DFT results

Ir2Ni in P-3m1, #164, -0.75% biaxial strain in the (11-20) plane by vdW-DF2 → electronic density of states near the Fermi level (within about 0.2 eV) 1.258 states/eV per atom, average vF 4.103 10⁵ m/s